According to HSE06, a tin–lithium defect pair (Sn(Hf)–Li(i)) in m-hafnia (charge 0, spin 1/2, about C1 symmetry, nucleus: Hf with 7 O at 2.03 to 2.27 Å, 3.94 Å from the atom with the most spin) (remark: this charge is never the stable one; the isotropic part lacks core polarization) has a smallest-magnitude principal value of the ¹⁷⁷Hf hyperfine tensor of 9.27 MHz, a hafnium-177 hyperfine interaction tensor eigenvalue with the middle absolute value of 9.91 MHz and a largest-magnitude principal value of the ¹⁷⁷Hf hyperfine tensor of 12.0 MHz.